Simulation summary

crystal  space group  case  functional  remark  result
the gas-phase protolysis Ta(CH3O)I4 + CH3OH → Ta(CH3O)2I3 + HI  -  -  transition-state theory with Eckart tunneling on PBE0-D3(BJ)//ωB97X-D3(BJ)  the same calculation in ωB97M-V missed its lab check on rates  log10 of the rate constant in cm³ molecule⁻¹ s⁻¹ (100 °C, high-pressure limit) -14.0; log10 of the rate constant in cm³ molecule⁻¹ s⁻¹ (200 °C, high-pressure limit) -14.2; log10 of the rate constant in cm³ molecule⁻¹ s⁻¹ (300 °C, high-pressure limit) -14.3; log10 of the rate constant in cm³ molecule⁻¹ s⁻¹ (400 °C, high-pressure limit) -14.3
monoclinic HfO2  P2_1/c  Cu-Al pair (Cu(i)–Al(Hf)), lowest-energy configuration for each charge state  HSE06  the supercell may bias an open shell's anisotropy; not checked against measurements  slope of the formation energy with tensile biaxial strain in the (001) plane (charge +1, Fermi level at the valence band top) 77 meV/%; slope of the formation energy with tensile strain under uniaxial stress along [100] (charge +1, Fermi level at the valence band top) 25 meV/%
Si(100)-(2×1) with the dangling bond of each dimer atom saturated by H  -  band of the bend of SiH bonded to three Si (8 modes per cell) at the reacting site after the step Si-H* + Ru(EtCp)(dmpd) → Si-Ru(EtCp)* + Hdmpd (dmpd = 2,4-dimethylpentadienyl), simulation cell of 1.2 nm²  r²SCAN+rVV10  not checked against measurements; the product may have lower forms  infrared intensity (per cell, field normal to the surface) 0.6 km/mol
CCH2CHCCCHCHC* dissociation into CH2CHCCCHCHC* and C* on Ir(100)  -  -  RPBE//rev-vdW-DF2  -  activation barrier from the adsorbed reactant 1.70 eV
(CH3)2NNH2* → N(CH3)2* + NH2* on CO-precovered Rh(111) (9.9 CO/nm²)  -  A = 1.01 nm²  harmonic transition-state theory on RPBE//rev-vdW-DF2  the surface itself rearranges; the layer rearranges into a higher form than its reference, and a lower one may exist; any barrier to entering the layer is left out; the saddle is mainly another motion than the bond's breaking; may be too fast, as any rise to the separated fragments isn't counted  log10 of the reaction probability per collision from the gas (300 °C, if the layer doesn't block it) -24.6
amorphous In-Ga-Zn-O (In:Ga:Zn = 3:1:1)  -  O atom (bonded to 2 In and 2 Zn; 2.98 Å from the defect) at an O vacancy (charge +2; the missing O was bonded to 2 In and 2 Zn; nearest metals Zn at 2.2 Å, In at 2.5 Å, Zn at 2.6 Å, In at 2.7 Å and Zn at 3.6 Å)  r2SCAN  not checked against measurements; a learned potential made the glass; without the cell's charged background, about 0.2 eV higher per unit of positive charge; with the core hole its sign may differ  initial-state O 1s binding-energy shift (relative to its element's mean in the defect-free film) 0.61 eV; initial-state O 1s binding-energy shift (relative to the same atom without the defect) 0.16 eV
rearranged form of bare β-Ga2O3(010)  -  recoil ejection of Ga from the surface, kick 25° from the outward normal at a random open azimuth to the Ga atom, which has 4 Ga-O bonds to the surface and lies 0.29 Å below the highest atom, 1.37 nm² cell at 0 K, one trajectory after a recoil of 15.52 eV  r²SCAN molecular dynamics  -  kinetic energy of the Ga along the normal (at 9.76 fs) 11.09 eV; kinetic energy of the Ga along the normal (at 19.12 fs) 8.55 eV; kinetic energy of the Ga along the normal (at 29.64 fs) 6.90 eV; kinetic energy of the Ga along the normal (at 41.08 fs) 5.92 eV; kinetic energy of the Ga along the normal (at 55.33 fs) 5.08 eV; kinetic energy of the Ga along the normal (at 68.4 fs) 4.33 eV
the reaction NH3* → NH2* + H* on Mo(110) precovered with 2.3 (EtCp) per nm²  -  1.75 nm² cell  optB88-vdW//rev-vdW-DF2  not checked against measurements  reaction energy (each species adsorbed separately) -1.07 eV